Calculations on the reaction SiHCl3(g) + H* → SiHCl2* + HCl(g) (exchange with a surface group; the two bonds swap partners) at a surface Si atom on H-passivated Si(111) (1.15 nm² cell) with transition-state theory on HSE06-D3(BJ)//r²SCAN+rVV10 with a ωB97M-V cluster correction (remark: not checked against measurements) yield a base-10 logarithm of the forward reaction rate (s⁻¹ per vacant site) for the gaseous reactant at 1 Torr and 400 °C of -14.4, a base-10 logarithm of the forward reaction rate (s⁻¹ per vacant site) for the gaseous reactant at 1 Torr and 600 °C of -10.7, a base-10 logarithm of the forward reaction rate (s⁻¹ per vacant site) for the gaseous reactant at 1 Torr and 800 °C of -8.2, a base-10 logarithm of the forward reaction rate (s⁻¹ per vacant site) for the gaseous reactant at 1 Torr and 1000 °C of -6.6, a log10(k/s⁻¹) from the adsorbed state at 400 °C of -5.7 and a log10(k/s⁻¹) from the adsorbed state at 600 °C of -1.6.
Calculations on the etch step (*O)SiF3 + H2O(g) → *OH + SiF3(OH)(g) (H2O breaking the last Si-O back bond; once the site has reacted with 1 HF) on amorphous SiO2 with 4.1 × 10¹⁴ F atoms/cm² (at the Si that starts bonded to F at 1.56, F at 1.57, F at 1.57 and O at 1.61 Å, whose 1.61 Å bond breaks, 1.45 nm² cell) with transition-state theory on r²SCAN+rVV10 (remark: this method missed its lab check on barriers; one patch of a glass that a learned potential made; one site of one small amorphous model; the surface is metastable, as it has a lower form) yield a base-10 logarithm of the reaction rate in s⁻¹ per unoccupied site, starting from the gaseous reactant at 1 Torr and 25 °C of -7.5, a base-10 logarithm of the reaction rate in s⁻¹ per unoccupied site, starting from the gaseous reactant at 1 Torr and 250 °C of -3.4, a base-10 logarithm of the reaction rate in s⁻¹ per unoccupied site, starting from the gaseous reactant at 1 Torr and 600 °C of -1.1, a log10(k/s⁻¹) for barrier crossing from the adsorbed state at 25 °C of -2.4, a log10(k/s⁻¹) for barrier crossing from the adsorbed state at 250 °C of 3.8 and a log10(k/s⁻¹) for barrier crossing from the adsorbed state at 600 °C of 7.0.
With transition-state theory on r²SCAN+rVV10, we obtain for the reaction NH3(g) → NH2* + H* (dissociative adsorption) at the two atoms of one dimer (bare Ge and bare Ge) on otherwise H-covered Si(001) with a (2×1) reconstruction (2.36 nm² cell) (remark: this method missed its lab check on barriers) a log₁₀ of the rate of crossing the barrier from the gas, per free site, in s⁻¹, at p = 1 Torr and T = 400 °C of 2.5, a log₁₀ of the rate of crossing the barrier from the gas, per free site, in s⁻¹, at p = 1 Torr and T = 600 °C of 2.5, a log₁₀ of the rate of crossing the barrier from the gas, per free site, in s⁻¹, at p = 1 Torr and T = 800 °C of 2.5, a log₁₀ of the rate of crossing the barrier from the gas, per free site, in s⁻¹, at p = 1 Torr and T = 1000 °C of 2.6, a log10(k/s⁻¹) from the adsorbed state at 400 °C of 4.4 and a log10(k/s⁻¹) from the adsorbed state at 600 °C of 6.2.